Calculated properties

| formula | symmetry | case | theory | volume per atom [Å3/atom] |
|---|---|---|---|---|
| Ti2Bi | I4/mmm | +2% biaxial strain in the (100) plane | PET-OMat-S (machine-learned potential) | 21 |
| TiHfSb | I4/mmm | - | PBEsol | 20 |
| Ga2Al3Sb5 | R3m | at 4 GPa | MACE-MPA-0 (machine-learned potential) | 28 |
| RbSnAs | R3m, #160 | - | PBEsol+D3(BJ) | 31 |
| Au3SnBi2 | I4/mmm | - | HSE06 | 25 |
| CsKMg₂As₂ | P4mm, #99 | - | PBEsol | 29 |
| GaAlB₃N₅ | R3m, #160 | P = 5 GPa | r²SCAN | 8 |
| thortveitite-type Sc₂Ge₂O₇ | - | - | rigid-ion Morse (force field) | 13 |